First-principles data

Crystal & Symmetry & Theory & Result \\
\hline
CdHoNaCl$_6$ & P$\bar{3}$1c & r2SCAN+rVV10 & electron density-of-states effective mass 0.74 mₑ; N$_c$ at room temperature 1.6e+19 cm⁻³; E$_{CB2}$ − E$_{CB1}$ 0.06 eV; effective hole mass 7.9 mₑ; hole density-of-states effective mass 16 mₑ; effective valence band density of states (300 K) 1.6e+21 cm⁻³ \\
SnLa$_4$SeS$_2$ & P2/m & r2SCAN+rVV10 & mean atomic volume 28.5 Å³/atom \\